## GeBi₂I₂ in R3̄m, No. 166
PBE+D3(BJ) results
remark: doubtful
density of states within about 0.2 eV of the Fermi energy: 0.035 states/eV per atom

## In4S5Se in C2, (100) surface, 14.6 Å film
vdW-DF-cx results
E_vac − E_VBM: 5.92 eV

## orthorhombic nickel monosilicide in Pnma, No. 62, (1 0 0) facet, 10.2 Å thick layer
SevenNet-0 (machine-learned potential) results
specific surface energy: 1.68 J/m^2

## FeMoSi₂, (001)-cut slab, roughly 9 angstroms thick, using the ordered phase's crystallographic axes, outermost molybdenum atoms replaced by tantalum
PBEsol results
density of states within about 0.2 eV of the Fermi energy: 0.710 states/eV per atom
electron spin polarization in an energy window around E_F: -24.76 %
largest on-site spin moment: 0.901 Bohr magnetons

## NaAgSc₂Te₂Se₂ in P4/mmm, No. 123, Zn dopant on an Ag site (Zn_Ag), site fraction 1/4
r2SCAN results
remark: doubtful: it includes the strain energy of another functional's geometry
substitution energy: -0.52 eV

## 4H-carborundum, (101̄0) facet, 10.7 Å film with H-terminated surfaces
r2SCAN results
E_vac − E_VBM: 5.21 eV

## Cs8N2BrCl in F-43m
PBE results
remark: doubtful: it includes the strain energy of another functional's geometry
formation energy per atom: -0.19 eV atom⁻¹

## ordered Ga₀.₅Al₀.₅N, (112̄0)-cut slab, ca. 8 Å thick, outermost aluminum exchanged for yttrium
PBEsol results
E_vac − E_VBM: 3.75 eV

## CsSr₂AsCl₂ in P6̄m2, No. 187, neutral As vacancy (V_As), 24-atom simulation cell, with respect to the elemental phases
MACE-MPA-0 (machine-learned potential) results
defect formation enthalpy ΔH_f: 3.11 eV

## Al₃P₂As in Imm2, No. 44, (0 1 0) facet, 11.8 Å thick layer
WC results
E_vac − E_VBM: 5.49 eV

## Gd₃InN in Pm3̄m, No. 221
r2SCAN results
total magnetic moment per atom: 4.39 Bohr magnetons per atom

## HfNbS₄ in P2/m, No. 10, 2D sheet, 2 layers thick
PBE+D3(BJ) results
mean nearest-neighbour distance: 2.488 angstrom
out-of-plane distance between the outermost atoms: 8.798 angstrom
average spacing between neighboring layers: 5.755 angstrom

## Ge₂BiSbTe₅ in Cm, No. 8, (0 1 0) facet, 12.1 Å thick layer
PET-OMat-S (machine-learned potential) results
specific surface energy: 0.06 J/m^2

## Sn2Ge2Se2STe in Pm
HSE06 results
remark: doubtful: the step to a band edge, which was taken from another method's bands, may not hold here
computed electronic band gap: 0.93 eV

## KLaTi2O6 in I-42m
PBEsol results
formation energy per atom: -3.11 eV atom⁻¹

## orthorhombic palladium monogermanide, (0 1 0) facet, 3.6 Å thick layer
PBEsol results
density of states within about 0.4 eV of the Fermi energy: 0.527 states/eV per atom